Computed values

Task: estimate the PBEsol result for ScSiIO6 [P312].
Answer: volume 10.7 Å³ per atom

Q: What does LDA give for Ga5N3P2 [R3m]?
A: The density of states within about 0.2 eV of the Fermi level is 0.047 states/eV per atom.

Task: estimate the vdW-DF3-opt2 result for trigonal Pt₃Pd₂Cu [No. 164] (at 6 GPa).
Answer: density of states within about 0.2 eV of the Fermi level 1.499 states/eV per atom

Task: estimate the HSE06 result for rhombohedral Cs₂Rb₂KCuSb₂ [No. 166].
Answer: volume 41.8 Å³ per atom

Q: What does r2SCAN give for tetragonal AgRbLi₂Te₂ [No. 99]?
A: The lowest optical phonon at the zone centre (negative if imaginary) is 19.43 cm⁻¹.

Q: What does HSE06 give for orthorhombic Ti₆Nb₃FeRu₂ [No. 65] (-4.5% uniaxial strain along [100])?
A: The volume is 15.5 Å³ per atom.

Q: What does PBEsol give for orthorhombic Ir₂Rh₄Al₃Ge₃ [No. 47]?
A: The elastic Debye temperature is 359.6 K.

Task: estimate the r2SCAN+SOC result for PtPdZnGa [P4mm].
Answer: volume 14.3 Å³ per atom

Q: What does r2SCAN give for tetragonal ZrPt₆Ag [No. 123] (+1.2% biaxial strain in the (001) plane)?
A: The lattice constant a is 4.047 Å, the lattice constant c is 7.878 Å, the density is 17.62 g/cm³, the mean distance to the nearest neighbour is 2.819 Å, the shortest distance from Pt to its first shell of neighbours is 2.813 Å and the longest distance from Pt to its first shell of neighbours is 2.862 Å.

Q: What does r2SCAN give for orthorhombic WNi₂ [No. 63] (+2% biaxial strain in the (001) plane, other dimensions held)?
A: The calculated band gap is 0.00 eV.

Task: estimate the LDA result for orthorhombic tantalum(IV) selenide [No. 42].
Answer: density of states within about 0.2 eV of the Fermi level 0.825 states/eV per atom and mean Fermi velocity 2.616 10⁵ m/s

Q: What does MACE-MPA-0 (machine-learned potential) give for tetragonal Ir₅Sn₂ [No. 123] (remark: without LO-TO splitting)?
A: The top optical phonon is 185 cm⁻¹.

Q: What does PBEsol give for Ho2CN2O2 [P-3m1] (at 10 GPa)?
A: The change in volume is -6.605 %.

Q: What does PBEsol give for Mo5Cr [C2/m] (+0.5% uniaxial strain along [010])?
A: The volume is 14.7 Å³ per atom.

Q: What does r2SCAN give for tetragonal ditantalum boride [No. 140] (+3% biaxial strain in the (001) plane)?
A: The reflectance at 589 nm is 50.09 %, the refractive index at 589 nm is 3.957, the extinction coefficient at 589 nm is 2.672, the refractive index at 193 nm is 2.567 and the extinction coefficient at 193 nm is 2.148.

Q: What does PBEsol give for K2GeBr3Cl2I [Cm]?
A: The energy of formation is -1.23 eV per atom.